Calculated properties

| compound | system | method | remark | log10 k_HPL at 100 °C (k in cm³/molecule/s) | log10 k_HPL at 200 °C (k in cm³/molecule/s) | log10 k_HPL at 300 °C (k in cm³/molecule/s) | log10 k_HPL at 400 °C (k in cm³/molecule/s) |
|---|---|---|---|---|---|---|---|
| SiF4 + SiH2Cl2 → SiClF3 + SiH2ClF (gas-phase ligand exchange) | - | transition-state theory with Eckart tunneling on PW6B95-D3(BJ)//ωB97X-D3(BJ) | not checked against measurements | -34.7 | -30.4 | -27.5 | -25.4 |
| gas-phase abstraction from GeCl4 by SiH3 to form GeCl3 and SiH3Cl | - | transition-state theory with Eckart tunneling on PBE0-D3(BJ)//ωB97X-D3(BJ) | - | -13.5 | -13.2 | -13.0 | -12.9 |
| gas-phase reaction Hf(CH3O)(MeCp)2(CH3) + Si(OH)(NH2)3 → Hf(OSi(NH2)3)(MeCp)2(CH3) + CH3OH | second reactant: a molecular model of a silanol on nitride; surface modeled: silicon nitride | transition-state theory with Eckart tunneling on PBE0-D3(BJ)//ωB97X-D3(BJ) | not checked against measurements; overstated, as the saddle lies below the reactants | -16.1 | -16.4 | -16.6 | -16.7 |
| gas-phase reaction MoOF4 + Si(CH3)(OSiH3)3 → Mo(OSi(OSiH3)3)(CH3)F4 | second reactant: a molecular model of a methyl; surface modeled: a low-k organosilicate | transition-state theory with Eckart tunneling on PBE0-D3(BJ)//ωB97X-D3(BJ) | not checked against measurements | -45.2 | -39.0 | -35.0 | -32.1 |
| gas-phase oxidative addition of H2 to RuCl4 to form RuH2Cl4 | - | transition-state theory with Eckart tunneling on r2SCAN-D4//ωB97X-D3(BJ) | the same calculation in ωB97M-V missed its lab check on rates; a ground state's spin is unsure; spin-contaminated; part of the path wasn't followed, so the barrier may be higher; a far lower saddle may exist; may be far slower at low pressure | -23.2 | -20.7 | -19.0 | -17.8 |
| the gas-phase reaction HN(CH3)2 + Si(OH)(OSiH3)3 → H2O + Si(OSiH3)3(N(CH3)2) | second reactant: a molecular model of a lone silanol; surface modeled: silica | transition-state theory with Eckart tunneling on ωB97M-V//ωB97X-D3(BJ) | not checked against measurements | -30.4 | -27.6 | -25.7 | -24.3 |
| gas-phase addition reaction of VOCl3 with SiH4 giving VH(SiH3O)Cl3 | - | transition-state theory with Eckart tunneling on PW6B95-D3(BJ)//ωB97X-D3(BJ) | not checked against measurements; may be far slower at low pressure | -27.2 | -24.2 | -22.3 | -20.8 |
| gas-phase abstraction Ru(EtCp)(dmpd) + CH3 → Ru(CH3C(CH2)CHC(CH2)CH2)(EtCp) + CH4 | dmpd: 2,4-dimethylpentadienyl | transition-state theory with Eckart tunneling on PBE0-D3(BJ)//ωB97X-D3(BJ) | not checked against measurements | -16.3 | -15.8 | -15.4 | -15.0 |
| the gas-phase ligand exchange RhH(CO)4 + SiH2Cl2 → RhCl(CO)4 + SiH3Cl | - | transition-state theory with Eckart tunneling on PW6B95-D3(BJ)//ωB97X-D3(BJ) | not checked against measurements; part of the path wasn't followed, so the barrier may be higher | -32.6 | -28.7 | -26.2 | -24.4 |
| the gas-phase silylation SiH2Cl2 + SiHCl3 → SiH2ClSiCl3 + HCl | - | transition-state theory with Eckart tunneling on PW6B95-D3(BJ)//ωB97X-D3(BJ) | not checked against measurements | -48.8 | -41.5 | -36.8 | -33.4 |
| reaction of BBr3 with HCOOH to form BBr2OCHO and HBr in the gas phase | - | transition-state theory with Eckart tunneling on PW6B95-D3(BJ)//ωB97X-D3(BJ) | the same calculation in ωB97M-V missed its lab check on rates; overstated, as the saddle lies below the reactants | -13.7 | -13.9 | -13.9 | -14.0 |
| gas-phase silyl group transfer between InF3 and Si2H6 producing In(SiH3)F2 and SiH3F | - | transition-state theory with Eckart tunneling on ωB97M-V//ωB97X-D3(BJ) | not checked against measurements | -16.6 | -16.1 | -15.8 | -15.5 |